monoclinic SnGe$_{4}$C (Cm, No. 8) / PBE+D3(BJ) (remark: doubtful: it includes the strain energy of another functional's geometry) / E$_{f}$: 0.43 eV/atom
Ba3P4 (Cc), La substituting for Ba (site 2 of 2), 1 in 12 / PBE / substitutional energy: -0.05 eV
tetragonal ordered AgIn$_{0.5}$Ga$_{0.5}$Te$_{2}$ (I$\bar{4}$, No. 82) / r²SCAN / lattice parameter a: 6.437 angstrom / length of lattice vector c: 12.50 angstrom
Ga2O3, (100) film, about 12 Å thick, with In for the outermost Ga / SCAN / calculated direct band gap: 2.459 eV
Ga5As4Sb (R3m), (11-20) surface, 8.3 Å film / PBEsol / valence band maximum below the vacuum level: 4.82 eV
ω-titanium, (10$\bar{1}$0) face, d$_{slab}$ = 16.7 Å / r²SCAN / density of states within about 0.2 eV of the Fermi energy: 1.120 states/eV per atom
3R-molybdenum diselenide, ultrathin sheet, 1-layer-thick film / r2SCAN+D3(BJ) / ⟨d$_{NN}$⟩: 2.528 angstrom / z$_{max}$ − z$_{min}$ of the atomic positions: 3.317 angstrom / lattice parameter a: 3.304 angstrom
trigonal tin platinum sulfide (SnPt$_{2}$S$_{6}$) (P$\bar{3}$1m, No. 162), ultrathin sheet, 2-layer slab / rVV10 / electron affinity: 4.74 eV
trigonal In$_{2}$AlP$_{2}$As (P3m1, No. 156) / PET-MAD-S 1.6 (machine-learned potential) / average volume per atom: 24.8 Å³ per atom
triclinic Ge$_{5}$C (P$\bar{1}$, No. 2), neutral vacant germanium site (site 2 of 5), Ge-rich case, periodic cell with 24 atoms / PBE / E$_{form}$: 2.27 eV
NiPd3SiGe3 (Pm) / optB86b-vdW / calculated electronic band gap: 0.00 eV
Nb4C3N (P-6m2) / MACE-MPA-0 (machine-learned potential) / compression modulus: 319 GPa
hexagonal rhenium trioxide (ReO$_{3}$) (P6$_{3}$22, No. 182), substitutional niobium impurity at the rhenium site, doped at 1 in 6, biaxially strained by +1.5% in the (0001) plane / r²SCAN / density of states within about 0.4 eV of the Fermi energy: 0.248 states/eV per atom
thenardite (sodium sulfate) (Fddd, No. 70), (010) face, d$_{slab}$ = 7.3 Å / LDA / valence band maximum below the vacuum level: 6.41 eV
SnSSe, ultrathin sheet / PBEsol (remark: doubtful) / electron affinity: 5.09 eV
trigonal ordered Si$_{0.5}$Ge$_{0.5}$ (P3m1, No. 156), (11$\bar{2}$0) face, H-terminated 5.9 Å slab / HSE06@PBE / calculated electronic band gap: 2.11 eV; vs measured: Si0.5Ge0.5 (alloy, amorphous): optical gap = 1.45 eV (film, hydrogenated a-Si,Ge:H, about 50 at.% Ge, glow discharge, Tauc plot)
orthorhombic tantalum pentoxide (Ta$_{2}$O$_{5}$) (Cmmm, No. 65) / PBEsol (remark: doubtful: it includes the strain energy of another functional's geometry) / E$_{f}$: -2.98 eV/atom; vs measured: Ta2O5 (phase not stated): formation enthalpy = -2091.6 kJ/mol (298 K)
rock-salt magnesium oxide, neutral vacant magnesium site, O-rich case, periodic cell with 54 atoms / MACE-MPA-0 (machine-learned potential) (remark: doubtful: it includes the strain energy of another functional's geometry) / E$_{form}$: -0.28 eV
CdGeBr$_{2}$Cl$_{4}$, ultrathin sheet / PBEsol (remark: doubtful: the cell and its end members may not have kept one structure) / mixing energy relative to isostructural CdGeBr$_{6}$ and CdGeCl$_{6}$ sheets: 1.875 meV/atom
germanium-I, (001) face, H-terminated 9.9 Å slab / MS2 / valence band maximum below the vacuum level: 4.94 eV
trigonal ordered Sn$_{0.2}$Si$_{0.8}$C (P3m1, No. 156), substitutional phosphorus impurity at the carbon site (site 3 of 5), 1 out of 20 / PBE / calculated E$_{LUMO}$ − E$_{HOMO}$: 0.000 eV
cubic ordered Sn$_{0.375}$Si$_{0.125}$Ge$_{0.5}$ (P$\bar{4}$3m, No. 215) / PET-OMAD-S (machine-learned potential) / average volume per atom: 26.5 Å³ per atom
WC (R3m), neutral C interstitial, 28-atom cell / LDA / density of states within about 0.4 eV of the Fermi energy: 0.305 states/eV per atom
alpha-cadmium sulfate (Pmn2$_{1}$, No. 31), (100) face, d$_{slab}$ = 13.2 Å / PBE / surface energy γ: 0.31 J/m2
rhombohedral IGZO (InGaZnO$_{4}$) (R3m, No. 160), neutral vacant oxygen site (next to 1 Ga and 3 Zn), 28-atom simulation cell, with respect to the elemental phases / SevenNet-l3i5 (machine-learned potential) / E$_{form}$: 4.38 eV
orthorhombic intermetallic CoAgIr (Imm2, No. 44), (100) face, d$_{slab}$ = 4.0 Å / PBE / density of states within about 0.2 eV of the Fermi energy: 1.573 states/eV per atom / largest local magnetic moment (spin contribution): 2.104 μ_B
Li3PS4 (I-42m), (100) surface, 5.5 Å film / r²SCAN (remark: doubtful: it includes the strain energy of another functional's geometry) / surface energy γ: 0.51 J/m2
PtAu (P4/mmm) / PBE (remark: doubtful: it includes the strain energy of another functional's geometry) / mixing enthalpy (reference states: Pt and Au, both in space group Fm$\bar{3}$m): 94.29 meV/atom
hexagonal intermetallic CoCu (P$\bar{6}$m2, No. 187), (11$\bar{2}$0) face, d$_{slab}$ = 7.4 Å / PBE / magnetization M: 0.82 μB/atom
rhombohedral bismuth arsenide (Bi$_{7}$As) (R3m, No. 160) / PET-MAD-S 1.6 (machine-learned potential) / E$_{f}$: 0.01 eV/atom
wurtzite boron phosphide, (11$\bar{2}$0) face, d$_{slab}$ = 9.5 Å / HSEsol / valence band maximum below the vacuum level: 5.93 eV
TaNbN2 (Pmm2), C substituting for N (next to 4 Nb and 2 Ta), 12.5% C / PBEsol (remark: doubtful) / density of states within about 0.4 eV of the Fermi energy: 0.236 states/eV per atom